Simulation summary

## lithium oxide (Li2O2) [C2/m, #12], element: Li
harmonic phonons in HSE06 (as a correction to r2SCAN's) results
root-mean-square displacement of Li along one axis at 0 K by HSE06: 0.0812 Å
root-mean-square displacement of Li along one axis at 298 K by HSE06: 0.110 Å